Calculated properties

With r2SCAN, we obtain for tetragonal Sr₂CoPdN (P4/mmm) a volume per atom of 20.2 Å3/atom.

With PET-OMat-S (machine-learned potential), we obtain for hexagonal RbBaAs (P6₃/mmc) a bulk modulus of 24 GPa.